Computed values

With HSE06 ΔSCF on r2SCAN+rVV10 geometries, we obtain for a C atom (in C3H9ClSbSiTe; bonded to 3 H and Si; one of 3 alike) of the adsorbed product of the step O-SbCl2* + Te(SiMe3)2 → O-SbCl(Te(SiMe3))* + SiMe3Cl (earlier: SbCl3 binds at O-H and loses Cl as HCl) on α-cristobalite SiO2(101) with 4.9 single silanols per nm² (coverage 0.61 per nm²) (remark: not checked against measurements; the product may have lower forms; less sure, as electrons probably drifted into a level that the hole pulls down) a core-level C 1s binding-energy shift (relative to C bonded to 3 H and Si in gaseous Te(SiMe3)2) of -0.32 eV.

With ωB97M-V/C-PCM//B3LYP-D4, we obtain for the aqueous cleavage of the Ge-Si bond of GeH2(SiH3)-SiH3 (a cluster model of SiGe) by water (no further explicit waters, etchant at 1 mol/L, direct path with no adduct) (remark: this method missed its lab check) a Gibbs free energy of association of the separated reactants into the reactant complex at 25 °C of 17.0 kJ mol⁻¹, a ΔG‡ relative to separated reactants (Ge-O forming, Ge-Si breaking, H transfer, 25 °C) of 219.3 kJ mol⁻¹ and a ΔG of the product complex vs. separated reactants (25 °C) of 24.6 kJ mol⁻¹.

With r2SCAN+rVV10, we obtain for the reaction TiCl3* → TiCl2* + Cl* (further dissociation; following TiCl4 → TiCl3* + Cl*; the grafted Ti is bonded to two O of the surface) on wurtzite-structured ZnO(10-10) with no adsorbates (slab model with a 1.34 nm² lateral cell) a zero-point vibrational energy correction to the barrier height of 0.00 eV and a ZPE contribution to the reaction energy ΔE of 0.02 eV.

With rev-vdW-DF2, we obtain for SiCl2I* dissociation into SiClI* and Cl* on the Si-terminated C49-TiSi2(021) surface (a < c < b) (remark: the surface itself rearranges; further bonds break past the saddle) a Si–Cl distance in the transition state, breaking bond of 2.44 Å, a rigid-slab imaginary frequency at the first-order saddle point, given as a positive number of 60 cm⁻¹ and a net atomic Bader charges summed over the adsorbate in the transition state of -0.91 e.

With r2SCAN, we obtain for a rhodium-on-strontium substitution (Rh_Sr) in cubic strontium titanium trioxide a Bader charge of the Rh atom in charge state +3 of 1.67 e, a Bader charge of the Rh atom in charge state +2 of 1.56 e, a Bader charge of the Rh atom in charge state +1 of 1.29 e, a Bader charge of the Rh atom in charge state 0 of 1.02 e and a Bader charge of the Rh atom in charge state -1 of 0.55 e.

Calculations on the reactant complex of the gas-phase reaction Ru(C2H5)Cp(CO)2 + Si(OH)3(Si(OH)3) → Ru(Si(OH)3)(C2H5)(CO)2 + Si(OH)3(cyclo[CHCHCHCHCH]) (singlet; second reactant: a molecular model of an oxygen vacancy, which is an Si-Si bond; surface modeled: silica) with PW6B95-D3(BJ)//ωB97X-D3(BJ) (remark: not checked against measurements) yield a relative enthalpy at 298 K (vs. separated reactants) of -32.2 kJ mol⁻¹.

Calculations on the band of the symmetric Ge-Si stretch of SiH2 bonded to two Ge (one mode per cell) at the reacting site before the step SiH2* → Si* + H2(g) (bridging the two atoms of one dimer (Ge and Ge)) on Si(001)-(2×1) with its outermost layer of Ge, otherwise H-terminated (computational cell 2.4 nm² in area) with r2SCAN+rVV10 yield a harmonic vibrational wavenumber ν̃ of 398 cm⁻¹ and a ν̃_harm with H replaced by ²H of 387 cm⁻¹.

With rev-vdW-DF2, we obtain for the reaction C2* → 2 C* on Mo/Si-terminated tetragonal MoSi2(110) (remark: not checked against measurements) a surface reaction energy ΔE, each adsorbate in its own cell of -0.29 eV.

Calculations on Ga on Si's site next to Si on C's site in 4H-SiC in P63mc (4H polytype, charge 0, spin 1/2, on the hexagonal site of Si and the quasi-cubic site of C, about Cs symmetry, nucleus: C with 3 Si at 1.85 to 1.86 Å and 1 Ga at 1.95 Å, 3.28 Å from the atom with the most spin) with DD-PBE0 on HSE06 geometries yield an A_iso(¹³C) of 5.02 MHz, a b(¹³C) (where A∥ = a + 2b) of 4.56 MHz and a net spin within the atom's Voronoi cell of 0.040 electrons.

Calculations on the carbon-carbon pair (C_N–C_N) in aluminium nitride (charge +1, spin 1/2, about Cs symmetry, nucleus: Al with 3 N at 1.86 to 1.91 Å and 1 C at 2.16 Å, 2.16 Å from the atom with the most spin, mean of 2 alike) with PBEsol on HSE06 geometries (remark: this charge is never the stable one; the isotropic part lacks core polarization) yield an a_iso(²⁷Al) of 71.1 MHz and an axial part b of the aluminum-27 hyperfine interaction (A∥ = A_iso + 2b) of 8.51 MHz.

Calculations on interstitial I in NiAl in Pm-3m (another low site, I takes a site of Al and pushes that atom out, I next to 8 Ni and 7 Al, one Al atom moved from its own site to a site of Ni, host Ni displaced off the lattice sites, 0.19 Å from the nearest ideal Al site) with r2SCAN+rVV10 on rescaled r2SCAN geometries (remark: not checked against measurements; the lowest interstitial has a host atom off its site, which may take a high barrier to reach; the small cell strains the interstitial, raising its energy) yield an energy relative to r2SCAN's most stable site (I next to 9 Ni and 6 Al, one Al atom moved onto a site of Ni, host Ni displaced off the lattice sites), without zero-point energy of 0.17 eV.

With ωB97M-V/SMD//B3LYP-D4, we obtain for cleavage of the B-N bond of the cluster B(NH2)(OH)-NHB(NH2)2 (BN model) by water with H3PO4 participating, in aqueous media (3 additional explicit waters, etchant concentration 1 mol/L, associative mechanism, alternative to the lowest-energy path located) (remark: this method missed its lab check) a Gibbs free energy barrier at 25 °C (largest rise from the reactants or any preceding minimum) of 48.1 kJ mol⁻¹.

With r2SCAN, we obtain for an O atom (of a hydroxyl; neighbours Ga at 1.93 Å (which has 4 O), Ga at 1.98 Å (4 O); H at 0.975 Å; 0.98 Å from the defect) at interstitial H (charge +1; as a hydroxyl; nearest metals Ga at 2.4 Å, Ga at 2.5 Å, Zn at 2.8 Å, In at 3.4 Å and Zn at 3.5 Å) in amorphous multicomponent oxide with In, Ga and Zn cations in a mole ratio of 1:3:6 (remark: not checked against measurements; a learned potential made the glass; without the cell's charged background, about 0.2 eV higher per unit of positive charge; with the core hole its sign may differ) an initial-state oxygen 1s core-electron binding energy minus its mean value in the film without defects of 1.71 eV and a ΔE_B(O 1s, initial state) with respect to the same site in the defect-free cell of 1.97 eV.

With transition-state theory on r2SCAN+rVV10, we obtain for an isolated Au adatom on Ta(110) under 1.5% biaxial tensile strain (remark: not checked against measurements) a jump rate per path along the easiest diffusion direction at 25 °C of 72000 s⁻¹, a jump rate per path along the easiest diffusion direction at 100 °C of 1.8e+06 s⁻¹, a jump rate per path along the easiest diffusion direction at 250 °C of 7.3e+07 s⁻¹ and a jump rate per path along the easiest diffusion direction at 400 °C of 5.7e+08 s⁻¹.

With r2SCAN with semicore states, we obtain for an O atom (bonded to 2 In and 1 Zn at 1.94 to 2.21 Å) in amorphous oxide of In and Zn in the atomic ratio 1:1 (defect-free, melt-quenched sample 6) (remark: such values missed their lab check; a learned potential made the glass) a ¹⁷O quadrupole coupling C_Q (eQV_zz/h) of 4.20 MHz.

With HSE06, we obtain for a cadmium-on-indium substitution (Cd_In) in bixbyite diindium trioxide (charge 0, spin 1/2, on the In site with 6 O at a mean 2.19 Å, about C2 symmetry, nucleus: In with 6 O at 2.13 to 2.24 Å, 2.24 Å from the atom with the most spin, mean of 2 alike) (remark: the isotropic part lacks core polarization) an indium-115 isotropic HFC constant of -72.8 MHz and a ¹¹⁵In anisotropic HF coupling A_aniso (A∥ = A_iso + 2A_aniso) of 0.41 MHz.

Calculations on W_Ga accompanied by added F near the interface of an a-SiO2 layer on a-InGaZnO4 (model #2) (2.5 Å into the a-InGaZnO4 from interface 1) with HSE06 (remark: one site in one model; includes a wider rearrangement of the stack; a lower state of another sort isn't counted; not checked against measurements) yield a F dissociation energy to interstitial F 7.0 Å into a-InGaZnO4, E_F at the VBM of a-InGaZnO4 of 1.01 eV.

With r2SCAN+rVV10//rev-vdW-DF2, we obtain for the reaction ZnF* → Zn* + F* on Pt(111) (remark: this method puts whole depositions too far uphill) a surface reaction energy ΔE, each adsorbate in its own cell of 1.20 eV.

Calculations on the reaction Si3H8* → SiH3SiH2SiH2* + H* on Si-terminated NbSi2(10-12) precovered with 7.8 CH3O per nm² (1.53 nm² cell) with optB88-vdW//rev-vdW-DF2 (remark: not checked against measurements; the surface itself rearranges; an adsorbed state may be short-lived; it may split as it lands; the layer rearranges into a higher form than its reference, and a lower one may exist) yield a surface reaction energy ΔE, each adsorbate in its own cell of 0.55 eV.

Calculations on an O vacancy holding one H in amorphous In-La oxide (In:La = 5:1) with r2SCAN (remark: a learned potential made the glass; not checked against measurements; in r2SCAN it would probably ionise first at some sites) yield a standard deviation over sites of the lowest single-hop barrier, charge +1, from H on metal to a hydroxyl of 0.29 eV and a σ(E_a,min) over sites for a single metal-to-metal H hop, q = +1 of 0.45 eV.

With HSE06 on r2SCAN geometries, we obtain for a Ga atom (bonded to 4 O; 3.94 Å from the defect) at an O vacancy (charge 0; the missing O was bonded to 2 Ga and 1 Zn; nearest metals Ga at 1.6 Å, Zn at 1.7 Å, Ga at 2.8 Å, Zn at 3.0 Å and Ga at 3.2 Å) in amorphous oxide of Ga and Zn in the atomic ratio 1:1 (remark: such values missed their lab check; a learned potential made the glass) a ⁷¹Ga C_Q of 4.4 MHz.

With r2SCAN+rVV10, we obtain for the reaction Te-O + H2O → Te-OH + H-O of one molecule with one Te-O bond in amorphous TeO2 (at one 2.02 Å bond picked as typical, with the attacked Te bonded to 4 O, and the leaving O to 2 Te at an angle of 119° to the bond) (remark: this method missed its lab check on reaction energies; a learned potential made the glass; the attacked bond doesn't fully break) a net reaction energy E_rxn (reference: molecule in vacuum and empty glass matrix, negative values favorable) of 0.37 eV.

Calculations on the aqueous-phase scission of the Si-C linkage by HF with H3O⁺ in the Si(OH)F2-CH3 cluster representing a low-κ organosilicate dielectric (3 additional explicit water molecules, 1 M preassociated etchant, associative pathway) with DLPNO-CCSD(T)/CBS//B3LYP-D4 plus ωB97M-V/SMD solvation (remark: this method missed its lab check) yield a Gibbs free energy barrier at 25 °C (largest rise from the reactants or any preceding minimum) of 155.0 kJ mol⁻¹ and a log10 of the reaction rate per bond in 1/s from the Eyring equation at 25 °C with the preassociated etchant complex at 1 M of -14.4.

Calculations on polar orthorhombic (Pca21) HfO2 with Be on 3.12% of the cation sites and compensating vacancies on 1.56% of the O sites (clamped to the polar phase's (111) plane at +2% biaxial strain, in its own lowest orientation, one quasi-random Hf31BeO63 cell) with LDA (remark: not checked against measurements) yield a total energy relative to the ferroelectric orthorhombic (Pca2_1) film of -0.2 meV per formula unit.